[PET-OMat-S (machine-learned potential)] Cs2NaGaCl6 in P4/mmm: elastic stiffness c44 = 6.52 GPa